ferroelectric orthorhombic (Pca2_1) ZrO2(001) sandwiched between short-circuited Ni-terminated NiSi2(001) electrodes, 8 cation planes thick, fluorite-type NiSi2 strained to fit the film, abrupt single-domain model, polarization counted from cubic fluorite, at the interface that the polarization points away from by r²SCAN+rVV10 (remark: not checked against measurements; the electrode is strained by up to 5.8%) → number of contacts per unit area between film O and electrode Ni atoms 7.5 per nm², length of the shortest contact between oxygen in the film and nickel in the electrode 1.85 Å, average O–Ni contact length (O in the film, Ni in the electrode) 1.85 Å, number of contacts per unit area between film Zr and electrode Ni atoms 7.5 per nm², length of the shortest contact between zirconium in the film and nickel in the electrode 3.24 Å, average Zr–Ni contact length (Zr in the film, Ni in the electrode) 3.24 Å
shorted MIM structure with nickel-terminated NiAl(001) plates and a (001)-oriented P4mm BaTiO3 insulator, 16 cation planes thick, ending in TiO2 below and BaO above, CsCl-type NiAl strained to fit the film, abrupt single-domain model, polarized toward the top interface, at the interface that the polarization points away from by r²SCAN+rVV10 (remark: not checked against measurements) → number of contacts per unit area between film O and electrode Ni atoms 12.7 per nm², length of the shortest contact between oxygen in the film and nickel in the electrode 1.89 Å, average O–Ni contact length (O in the film, Ni in the electrode) 1.89 Å, number of contacts per unit area between film Ti and electrode Ni atoms 25.4 per nm², length of the shortest contact between titanium in the film and nickel in the electrode 2.82 Å, average Ti–Ni contact length (Ti in the film, Ni in the electrode) 2.82 Å